{"formula": "KBi3O4Br2", "sg": "Amm2", "xc": "r2SCAN meta-GGA", "number of electrons in occupied 3p states per K atom": 6.0, "occupied K 3p band center relative to the valence band maximum [eV]": -11.35, "number of electrons in occupied 6s states per Bi atom": 1.7, "occupied Bi 6s band center relative to the valence band maximum [eV]": -8.21, "number of electrons in occupied 6p states per Bi atom": 1.4, "occupied Bi 6p band center relative to the valence band maximum [eV]": -3.04}
{"formula": "SrRhGeN", "sg": "P4/nmm", "xc": "r2SCAN meta-GGA", "number of electrons in occupied 2p states per N atom": 4.5, "band center ε_2p − EF of occupied N states [eV]": -2.59}
{"formula": "C9H6OS", "sg": "Pc", "xc": "r2SCAN+rVV10", "number of electrons in occupied 3p states per S atom": 3.9, "occupied S 3p band center relative to the valence band maximum [eV]": -3.00}
{"formula": "Ba2AgNi3F12", "sg": "C2/m", "xc": "r2SCAN+U", "number of electrons in occupied 2p states per F atom": 5.7, "occupied F 2p band center relative to the valence band maximum [eV]": -3.33}
{"formula": "C17H13AgClN3S", "sg": "P-1", "xc": "r2SCAN+rVV10", "number of electrons in occupied 4d states per Ag atom": 9.7, "occupied Ag 4d band center relative to the valence band maximum [eV]": -2.52, "number of electrons in occupied 2p states per C atom": 2.8, "occupied C 2p band center relative to the valence band maximum [eV]": -5.09, "number of electrons in occupied 2p states per N atom": 3.1, "occupied N 2p band center relative to the valence band maximum [eV]": -5.55}
{"formula": "LaAgGa3", "sg": "I-4m2", "xc": "r2SCAN meta-GGA", "number of electrons in occupied 5d states per La atom": 2.1, "band center ε_5d − EF of occupied La states [eV]": -2.29, "number of electrons in occupied 4f states per La atom": 0.2, "band center ε_4f − EF of occupied La states [eV]": -1.66, "number of electrons in occupied 4d states per Ag atom": 9.7, "band center ε_4d − EF of occupied Ag states [eV]": -5.34}
{"formula": "Ba2UO2N2", "sg": "I4/mmm", "xc": "r2SCAN meta-GGA", "number of electrons in occupied 5p states per Ba atom": 5.9, "occupied Ba 5p band center relative to the valence band maximum [eV]": -12.55, "number of electrons in occupied 6d states per U atom": 1.9, "occupied U 6d band center relative to the valence band maximum [eV]": -3.57, "number of electrons in occupied 5f states per U atom": 2.7, "occupied U 5f band center relative to the valence band maximum [eV]": -2.20}
{"formula": "SrAuZn", "sg": "P-6m2", "xc": "r2SCAN meta-GGA", "number of electrons in occupied 5d states per Au atom": 9.8, "band center ε_5d − EF of occupied Au states [eV]": -4.78, "number of electrons in occupied 3d states per Zn atom": 10, "band center ε_3d − EF of occupied Zn states [eV]": -7.58}
{"formula": "Hf2Pd2Sn", "sg": "P4/mbm", "xc": "r2SCAN meta-GGA", "number of electrons in occupied 5d states per Hf atom": 2.9, "band center ε_5d − EF of occupied Hf states [eV]": -2.87, "number of electrons in occupied 4d states per Pd atom": 9.2, "band center ε_4d − EF of occupied Pd states [eV]": -4.25, "number of electrons in occupied 5s states per Sn atom": 1.3, "band center ε_5s − EF of occupied Sn states [eV]": -8.12}
{"formula": "Ca2MgPd3As4", "sg": "P-4m2", "xc": "r2SCAN meta-GGA", "number of electrons in occupied 4d states per Pd atom": 9.3, "band center ε_4d − EF of occupied Pd states [eV]": -3.46, "number of electrons in occupied 4s states per As atom": 1.7, "band center ε_4s − EF of occupied As states [eV]": -11.26, "number of electrons in occupied 4p states per As atom": 4.0, "band center ε_4p − EF of occupied As states [eV]": -3.53}
{"formula": "Zr5CuGe3", "sg": "P63/mcm", "xc": "r2SCAN meta-GGA", "number of electrons in occupied 4p states per Ge atom": 3.1, "band center ε_4p − EF of occupied Ge states [eV]": -2.68}
{"formula": "BaTb2O4", "sg": "Pnma", "xc": "r2SCAN meta-GGA", "number of electrons in occupied 5p states per Ba atom": 5.9, "occupied Ba 5p band center relative to the valence band maximum [eV]": -10.68, "number of electrons in occupied 5d states per Tb atom": 1.3, "occupied Tb 5d band center relative to the valence band maximum [eV]": -1.89, "number of electrons in occupied 2p states per O atom": 5.0, "occupied O 2p band center relative to the valence band maximum [eV]": -1.29}
{"formula": "Y6CAs2", "sg": "P21/c", "xc": "r2SCAN meta-GGA", "number of electrons in occupied 4d states per Y atom": 2.0, "number of electrons in occupied 2p states per C atom": 3.4, "band center ε_2p − EF of occupied C states [eV]": -2.33, "number of electrons in occupied 4s states per As atom": 1.5, "band center ε_4s − EF of occupied As states [eV]": -11.36, "number of electrons in occupied 4p states per As atom": 3.9}
{"formula": "Ag2BiPuSe4", "sg": "P2/m", "xc": "r2SCAN meta-GGA", "number of electrons in occupied 4d states per Ag atom": 9.9, "occupied Ag 4d band center relative to the valence band maximum [eV]": -3.78, "number of electrons in occupied 6s states per Bi atom": 2.0, "occupied Bi 6s band center relative to the valence band maximum [eV]": -10.82, "number of electrons in occupied 6p states per Bi atom": 2.3, "number of electrons in occupied 6d states per Pu atom": 2.0}
{"formula": "Sc10Ge3Si3", "sg": "P-62m", "xc": "r2SCAN meta-GGA", "number of electrons in occupied 3p states per Si atom": 3.4, "band center ε_3p − EF of occupied Si states [eV]": -2.41}
{"formula": "Zr2Rh3Sn2", "sg": "R3m", "xc": "r2SCAN meta-GGA", "number of electrons in occupied 4d states per Zr atom": 2.9, "band center ε_4d − EF of occupied Zr states [eV]": -2.94, "number of electrons in occupied 4d states per Rh atom": 8.4, "band center ε_4d − EF of occupied Rh states [eV]": -3.19, "number of electrons in occupied 5s states per Sn atom": 1.3, "band center ε_5s − EF of occupied Sn states [eV]": -8.52}
{"formula": "Ti5NiRh4", "sg": "P4/mmm", "xc": "r2SCAN meta-GGA", "number of electrons in occupied 3d states per Ti atom": 2.8, "band center ε_3d − EF of occupied Ti states [eV]": -2.69, "number of electrons in occupied 3d states per Ni atom": 8.7, "band center ε_3d − EF of occupied Ni states [eV]": -2.73, "number of electrons in occupied 4d states per Rh atom": 8.3, "band center ε_4d − EF of occupied Rh states [eV]": -3.64}
{"formula": "Na2CrCl4", "sg": "P21/c", "xc": "r2SCAN+U", "number of electrons in occupied 3d states per Cr atom": 4.6, "occupied Cr 3d band center relative to the valence band maximum [eV]": -1.75, "number of electrons in occupied 3p states per Cl atom": 5.6, "occupied Cl 3p band center relative to the valence band maximum [eV]": -3.55}
{"formula": "Tl2CoF4", "sg": "C2/m", "xc": "r2SCAN+U", "number of electrons in occupied 2p states per F atom": 5.7, "occupied F 2p band center relative to the valence band maximum [eV]": -3.62}
{"formula": "Rb3TlOs2O8", "sg": "P-3m1", "xc": "r2SCAN meta-GGA", "number of electrons in occupied 4p states per Rb atom": 6.0, "occupied Rb 4p band center relative to the valence band maximum [eV]": -11.35, "number of electrons in occupied 6s states per Tl atom": 1.8, "occupied Tl 6s band center relative to the valence band maximum [eV]": -4.47, "number of electrons in occupied 6p states per Tl atom": 0.6, "occupied Tl 6p band center relative to the valence band maximum [eV]": -5.60}
{"formula": "AgCdInF6", "sg": "P42nm", "xc": "r2SCAN meta-GGA", "number of electrons in occupied 4d states per Ag atom": 10, "occupied Ag 4d band center relative to the valence band maximum [eV]": -0.74, "number of electrons in occupied 4d states per Cd atom": 10, "occupied Cd 4d band center relative to the valence band maximum [eV]": -7.00, "number of electrons in occupied 5s states per In atom": 0.4, "occupied In 5s band center relative to the valence band maximum [eV]": -6.67}
{"formula": "TiOBr", "sg": "Pmmn", "xc": "r2SCAN+U+rVV10", "number of electrons in occupied 3d states per Ti atom": 2.2, "occupied Ti 3d band center relative to the valence band maximum [eV]": -2.89, "number of electrons in occupied 2p states per O atom": 5.0, "occupied O 2p band center relative to the valence band maximum [eV]": -4.93, "number of electrons in occupied 4p states per Br atom": 5.4, "occupied Br 4p band center relative to the valence band maximum [eV]": -3.05}
{"formula": "SrMn3(P2O7)2", "sg": "P21/c", "xc": "r2SCAN+U", "number of electrons in occupied 3d states per Mn atom": 5.2, "occupied Mn 3d band center relative to the valence band maximum [eV]": -2.09, "number of electrons in occupied 3p states per P atom": 1.1, "occupied P 3p band center relative to the valence band maximum [eV]": -6.52, "number of electrons in occupied 2p states per O atom": 5.1, "occupied O 2p band center relative to the valence band maximum [eV]": -4.20}
{"formula": "Ti6AsN4", "sg": "Cmcm", "xc": "r2SCAN meta-GGA", "number of electrons in occupied 2p states per N atom": 4.2, "band center ε_2p − EF of occupied N states [eV]": -5.53}